DFT results

Q: What does HSE06 give for RbYTe2 (R-3m)?
A: The ΔE_f is -1.61 eV per atom.

Q: What does r²SCAN give for LuZn5 (P6/mmm)?
A: The ΔE_f is -0.29 eV per atom.